DFT results

[ωB97X-D3(BJ)] gaseous W(CO)5(NMe3)⁺, doublet, cation of: pentacarbonyl(trimethylamine)tungsten: largest carbon–tungsten–nitrogen bond angle = 177 °